crystal, symmetry, case, theory, remark, result
TiHf2NbSi4, Pmmm, -, PBE, -, density of states N(E) averaged over approximately E_F ± 0.2 eV 0.518 states/eV per atom
BaSi, Cmcm, -, PW91, -, density of states N(E) averaged over approximately E_F ± 0.2 eV 0.333 states/eV per atom; ⟨v_F⟩ 3.269 10⁵ m/s
Ag6SnBi, Pmm2, -, PBEsol, -, density of states N(E) averaged over approximately E_F ± 0.2 eV 0.261 states/eV per atom
ZrPt2NiGe4, Pm, +2% [010] uniaxial strain, PBE, -, "density of states N(E) averaged over approximately E_F ± 0.2 eV 0.518 states/eV per atom; total energy per atom referenced to zero strain 1.697 meV per atom; uniaxial stress (+ tensile, − compressive) 1.467 GPa"
Ag2Bi2PNCl2, R3m, at 1.5 gigapascals, PBE, -, density of states N(E) averaged over approximately E_F ± 0.2 eV 0.387 states/eV per atom
SnReSe4, P2/m, -, revTPSS, -, density of states N(E) averaged over approximately E_F ± 0.2 eV 0.535 states/eV per atom; spin polarization P close to the Fermi level 22.47 %; largest atomic spin magnetic moment 1.003 Bohr magnetons
GaBAsSb, P3m1, -, AM05, -, density of states N(E) averaged over approximately E_F ± 0.2 eV 0.416 states/eV per atom; ⟨v_F⟩ 8.184 10⁵ m/s
FeCo, Pm-3m, on the lattice of TiCo, PW91, doubtful, density of states N(E) averaged over approximately E_F ± 0.2 eV 0.609 states/eV per atom; ⟨v_F⟩ 4.322 10⁵ m/s; spin polarization P close to the Fermi level -45.10 %
InBi, F-43m, (110) plane strained biaxially by +1%, PBEsol, doubtful, density of states N(E) averaged over approximately E_F ± 0.2 eV 0.095 states/eV per atom; total energy per atom referenced to zero strain 0.961 meV per atom
Cd2SeTe, R-3m, -, r2SCAN, -, density of states N(E) averaged over approximately E_F ± 0.2 eV 0.224 states/eV per atom; ⟨v_F⟩ 4.140 10⁵ m/s
Cr2WMoN4, Cm, (100) plane strained biaxially by +2.4%, PBE, -, density of states N(E) averaged over approximately E_F ± 0.2 eV 0.609 states/eV per atom; total energy per atom referenced to zero strain 17.74 meV per atom; average in-plane stress (tensile positive) 12.48 GPa
β-Mo2N, -, (001) plane strained biaxially by +2.4%, PBEsol, -, density of states N(E) averaged over approximately E_F ± 0.2 eV 0.672 states/eV per atom; total energy per atom referenced to zero strain 21.29 meV per atom; average in-plane stress (tensile positive) 11.61 GPa